r2SCAN on r2SCAN+rVV10 geometries run on fluorinated m-HfO2(-111) at a coverage of 18.3 F atoms nm⁻², surface Hf atom (bonded to 5 F, and to F of the adsorbate; 0.1 Å above the adsorbate-free surface's top heavy atom) beside reacted F2 (split into 2 × F (on Hf)), coverage = 0.76/nm2 (remark: the surface is metastable, as it has a lower form; other products may be lower) finished: ground-state q_Bader(Hf) = 2.79 e, Bader atomic charge q(Hf) in the core-hole final state, hole charge counted = 3.06 e
r2SCAN on r2SCAN+rVV10 geometries run on NH2/NH-terminated β-Si3N4(0001) with 6.0 NH2 nm⁻² and 6.0 NH nm⁻², Hf atom (in C12H30HfN3; bonded to 3 N, and to 2 N of the surface) of the adsorbed product of the step N-H* + Hf(NEt2)4 → N-Hf(NEt2)3* + HNEt2, coverage = 0.67/nm2 (remark: the product may have lower forms) finished: ground-state q_Bader(Hf) = 2.39 e, Bader atomic charge q(Hf) in the core-hole final state, hole charge counted = 2.37 e, Bader electron gain ΔN of the adsorbate in response to core ionization (overestimates the transferred charge) = 0.31